formula & case & theory & remark & bond length F-Al (to the surface) [Å] & height above the adsorbate-free surface's top heavy atom [Å] \\
\hline
amorphous Al2O3 with 7.2 OH per nm² & F atom (bonded to Al of the surface) of reacted XeF2 (split into Xe (with no bond to the surface) and 2 × F (on Al)), coverage 0.90 per nm² & r2SCAN+rVV10 & one small patch, and a learned potential made the glass; the surface is metastable, as it has a lower form; other products may be lower & 1.68 & 0.8 \\